Compound, Space group, Case, Functional, Remark, Result
"nickel-doped ZrO2 in the polar Pca2_1 phase, Ni on 3.12% of cation sites with compensating V_O on 1.56% of O sites", -, "stress-free, one quasi-random Zr31NiO63 cell, single domain, axis 1 the long one and 3 along the polarization as counted from fluorite", r2SCAN+rVV10, not checked against measurements, "piezoelectric constant d33 -2.3 pm/V; piezoelectric constant d31 -2.2 pm/V; piezoelectric constant d32 -3.1 pm/V; piezoelectric constant d15 -2.8 pm/V; piezoelectric constant d24 8.5 pm/V; piezoelectric constant d33,f of a clamped film (along c) -3.98 pm/V"
Rh, "Fm-3m, #225", substitutional Ga on the Rh site at the maximum of the generalized stacking fault energy (GSFE) curve for 1/6[11-2] slip on the (111) plane, r2SCAN, -, Bader charge of Ga (on the site nearest the fault plane) 0.65 e; distance from Ga to its nearest atom (on the site nearest the fault plane) 2.624 Å; Bader charge of Ga (far from the fault) 0.68 e; distance from Ga to its nearest atom (far from the fault) 2.682 Å; relaxation volume (far from the fault) 0.2 Å³